Simulation summary

Y3FeSn3 (C2/m) / r2SCAN meta-GGA / mean Y Bader volume 18.0 Å^3 / mean Fe Bader volume 18.9 Å^3 / mean Sn Bader volume 34.5 Å^3
C7H5AlCl2O2 (P-1, no. 2) / r²SCAN+rVV10 / mean Al Bader volume 4.0 Å^3 / mean H Bader volume 6.5 Å^3 / mean C Bader volume 10.3 Å^3 / mean O Bader volume 16.8 Å^3 / mean Cl Bader volume 36.9 Å^3
Pd4Si (Cmmm, no. 65) / r2SCAN meta-GGA / mean Pd Bader volume 16.6 Å^3 / mean Si Bader volume 9.4 Å^3
B-type AlP3O9 (P21/c, no. 14) / r2SCAN meta-GGA / mean Al Bader volume 3.1 Å^3 / mean P Bader volume 2.8 Å^3 / mean O Bader volume 16.2 Å^3
C18H16N2PtS2 (Cc) / r²SCAN+rVV10 / mean N Bader volume 11.4 Å^3 / mean H Bader volume 6.5 Å^3 / mean Pt Bader volume 24.3 Å^3 / mean C Bader volume 10.0 Å^3 / mean S Bader volume 27.8 Å^3
Y8FeGa2 (C2/m) / r2SCAN meta-GGA / mean Y Bader volume 22.4 Å^3 / mean Fe Bader volume 39.7 Å^3 / mean Ga Bader volume 38.4 Å^3
Sc5SeS5 (C2/m) / r2SCAN meta-GGA / mean Sc Bader volume 10.6 Å^3 / mean Se Bader volume 27.0 Å^3 / mean S Bader volume 27.2 Å^3
Ti3CoAu (Cmcm) / r2SCAN meta-GGA / mean Ti Bader volume 11.5 Å^3 / mean Co Bader volume 17.8 Å^3 / mean Au Bader volume 25.4 Å^3
Ni2Pt6Au (C2/m, no. 12) / r2SCAN meta-GGA / mean Ni Bader volume 10.4 Å^3 / mean Pt Bader volume 16.1 Å^3 / mean Au Bader volume 16.0 Å^3
ordered La3SnTe0.5Se1.5 (C2/m, no. 12) / r²SCAN+rVV10 / mean La Bader volume 24.4 Å^3 / mean Sn Bader volume 43.1 Å^3 / mean Te Bader volume 41.8 Å^3 / mean Se Bader volume 34.9 Å^3
CaAuGa2Al (Imm2, no. 44) / r2SCAN meta-GGA / mean Ca Bader volume 14.1 Å^3 / mean Au Bader volume 30.7 Å^3 / mean Ga Bader volume 21.3 Å^3 / mean Al Bader volume 10.8 Å^3
MnCu4Sn (F-43m) / r2SCAN meta-GGA / mean Mn Bader volume 12.5 Å^3 / mean Cu Bader volume 12.7 Å^3 / mean Sn Bader volume 19.6 Å^3
Y3Ru3Al (Cmcm) / r2SCAN meta-GGA / mean Y Bader volume 16.1 Å^3 / mean Ru Bader volume 28.0 Å^3 / mean Al Bader volume 12.4 Å^3
SmCoC2 (Cc) / r2SCAN meta-GGA / mean Sm Bader volume 16.2 Å^3 / mean Co Bader volume 12.5 Å^3 / mean C Bader volume 10.6 Å^3
La3PTe2 (C2/m, no. 12) / r²SCAN+rVV10 / mean La Bader volume 24.0 Å^3 / mean P Bader volume 33.6 Å^3 / mean Te Bader volume 42.1 Å^3
Zr6PdAl (I4/mmm, no. 139) / r2SCAN meta-GGA / mean Zr Bader volume 20.6 Å^3 / mean Pd Bader volume 24.6 Å^3 / mean Al Bader volume 21.2 Å^3
G-phase Nb6Fe16Si7 / r2SCAN meta-GGA / mean Nb Bader volume 15.2 Å^3 / mean Fe Bader volume 11.6 Å^3 / mean Si Bader volume 13.2 Å^3
C7H8O3 (P-1, no. 2) / r²SCAN+rVV10 / mean C Bader volume 8.9 Å^3 / mean H Bader volume 5.7 Å^3 / mean O Bader volume 15.6 Å^3
CrMn2Ru (P4/mmm, no. 123) / r2SCAN meta-GGA / mean Cr Bader volume 12.6 Å^3 / mean Mn Bader volume 11.9 Å^3 / mean Ru Bader volume 18.4 Å^3
Sc4Nb2Sn3C3 (C2/c, no. 15) / r2SCAN meta-GGA / mean Sc Bader volume 10.6 Å^3 / mean Nb Bader volume 14.9 Å^3 / mean Sn Bader volume 29.2 Å^3 / mean C Bader volume 15.2 Å^3
AcScPd2Ga2 (P-3m1) / r2SCAN meta-GGA / mean Ac Bader volume 26.9 Å^3 / mean Sc Bader volume 11.1 Å^3 / mean Pd Bader volume 24.6 Å^3 / mean Ga Bader volume 19.2 Å^3
CaHoCuS3 (Cmcm, no. 63) / r2SCAN meta-GGA / mean Ca Bader volume 13.8 Å^3 / mean Ho Bader volume 14.7 Å^3 / mean Cu Bader volume 12.9 Å^3 / mean S Bader volume 27.0 Å^3
YScPTe (R3m, no. 160) / r2SCAN meta-GGA / mean Y Bader volume 16.7 Å^3 / mean Sc Bader volume 11.5 Å^3 / mean P Bader volume 30.1 Å^3 / mean Te Bader volume 37.5 Å^3
Sr2PdGe (R3m, no. 160) / r²SCAN+rVV10 / mean Sr Bader volume 36.5 Å^3 / mean Pd Bader volume 29.5 Å^3 / mean Ge Bader volume 33.0 Å^3
Gd6CrSi2S14 (P1, no. 1) / r2SCAN meta-GGA / mean Gd Bader volume 16.6 Å^3 / mean Cr Bader volume 10.9 Å^3 / mean Si Bader volume 5.3 Å^3 / mean S Bader volume 26.2 Å^3
Sc3Ni2Sn4 (C2/m, no. 12) / r2SCAN meta-GGA / mean Sc Bader volume 12.6 Å^3 / mean Ni Bader volume 15.5 Å^3 / mean Sn Bader volume 28.6 Å^3
SnSbAs (P3m1, no. 156) / r²SCAN+rVV10 / mean Sn Bader volume 23.9 Å^3 / mean Sb Bader volume 27.7 Å^3 / mean As Bader volume 24.4 Å^3
EuOsO4 (P-1, no. 2) / r2SCAN meta-GGA / mean Eu Bader volume 15.5 Å^3 / mean Os Bader volume 10.7 Å^3 / mean O Bader volume 12.5 Å^3
DyPdSn (Pnma, no. 62) / r2SCAN meta-GGA / mean Dy Bader volume 17.4 Å^3 / mean Pd Bader volume 23.6 Å^3 / mean Sn Bader volume 24.6 Å^3
Rb5N2I4 (P2/m, no. 10) / r²SCAN+rVV10 / mean Rb Bader volume 29.4 Å^3 / mean N Bader volume 19.7 Å^3 / mean I Bader volume 55.6 Å^3
La2Pd5Zn12 (R-3m, no. 166) / r2SCAN meta-GGA / mean La Bader volume 22.4 Å^3 / mean Pd Bader volume 17.6 Å^3 / mean Zn Bader volume 15.4 Å^3
VNi12Si3 (P4/mmm, no. 123) / r2SCAN meta-GGA / mean V Bader volume 8.9 Å^3 / mean Ni Bader volume 10.6 Å^3 / mean Si Bader volume 10.9 Å^3